Computed values

Formula, Symmetry, Method, Shear modulus of elasticity [GPa], Young's modulus [GPa]
Cu2HfGa, P6_3/mmc, PBEsol, 68, 177